Computed values

## F_O-doped Zn₂SnO₄ (P₄₁₂₂) at 3.12% site fraction, 1.5×10²¹ F/cm³, periodic array of neutral dopants, site beside 3 Zn and 1 Sn, at the undoped r2SCAN lattice, site symmetry 1
r2SCAN results
remark: not checked against measurements; another form is close in energy, and other methods may prefer it
c-axis strain ε_c for an unconstrained cell: 0.490 %
stress-free strain perpendicular to c: 0.328 %
linear lattice strain per unit dopant concentration: 2.48 Å^3
computed strain-only band gap change ΔE_g on doping: -0.051 eV

## Si3Ge (P-4m2) with Tl on 4.17% of the Si sites (1.5×10²¹ cm⁻³), ordered alloy, periodic array of neutral dopants, site beside 2 Si and 2 Ge, at the undoped r2SCAN lattice, site symmetry mm2
r2SCAN results
remark: not checked against measurements; another form is close in energy, and other methods may prefer it
c-axis strain ε_c for an unconstrained cell: 0.667 %
stress-free strain perpendicular to c: 0.632 %
linear lattice strain per unit dopant concentration: 4.27 Å^3
computed strain-only band gap change ΔE_g on doping: 0.041 eV